According to transition-state theory with Eckart tunneling on ωB97M-V//ωB97X-D3(BJ), the gas-phase reaction HCl + Si(OH)(OSiH3)3 → H2O + SiCl(OSiH3)3 (second reactant: a molecular model of a lone silanol; surface modeled: silica) (remark: not checked against measurements) has a log10 of the fraction of collisions leading to reaction at 100 °C (high-pressure limit) of -17.3, a log10 of the fraction of collisions leading to reaction at 200 °C (high-pressure limit) of -14.8, a log10 of the fraction of collisions leading to reaction at 300 °C (high-pressure limit) of -13.1 and a log10 of the fraction of collisions leading to reaction at 400 °C (high-pressure limit) of -11.9.
At the HSE06 + one-dimensional multiphonon theory level, a substitutional P impurity at the O site (P_O) in m-HfO2 (4-coordinate O site, mean O–Hf bond length 2.20 Å, spin-only moments 0 μB (charge +3) and 1 μB (charge +2), charge +2 in a higher-lying local minimum) (remark: it has rearranged away from the named sites; one charge is never the lowest (negative U); the carrier changes its orbital on the way; from an extrapolated curve; near or past the s-wave limit, so it only shows fast capture; such values missed their lab check badly, and real capture can be far faster) shows a σ_n(T = 300 K) for direct multiphonon capture of an electron at a defect of charge +3 of 3.3e-13 cm², a σ_n(T = 150 K) for direct multiphonon capture of an electron at a defect of charge +3 of 6.7e-13 cm², a σ_n(T = 450 K) for direct multiphonon capture of an electron at a defect of charge +3 of 2.1e-13 cm², a direct multiphonon electron capture coefficient at 300 K for the defect in charge state +3 of 3.1e-06 cm³/s and an E_a of the electron capture cross section around 300 K, defect initially in charge state +3 of -0.03 eV.
At the HSE06-D3(BJ)//r2SCAN+rVV10 level, the reaction OH* + EtOH → OEt* + H2O (EtOH = ethanol) on amorphous Al2O3 with 7.2 OH/nm² (in-plane cell area 1.11 nm²) (remark: r2SCAN+rVV10 missed its lab check on barriers; one patch of a glass that a learned potential made; the slab has a lower form) shows a ΔE‡ (from the adsorbed state) of 0.95 eV and a transition-state energy relative to the separated reactants of -0.14 eV.
At the RPBE//r2SCAN+rVV10 level, the etch step (*O)3SiF + HCl(g) → (*O)2SiClF + *OH (HCl breaking the Si-O back bond) on hydroxylated α-cristobalite SiO2(101) with 4.9 single silanols per nm² (1.63 nm² slab cell) (remark: r2SCAN+rVV10 missed its lab check on barriers) shows a ΔE‡ relative to the adsorbed state of 1.62 eV, a transition-state energy relative to the separated reactants of 1.45 eV and a reverse activation energy of 0.06 eV.